Calculated properties

* ordered AuIn<sub>0.5</sub>Ga<sub>0.5</sub>(0 0 1) slab (space group P2<sub>1</sub>/m): DFT (r2SCAN) γ<sub>surf</sub> 0.65 J/m^2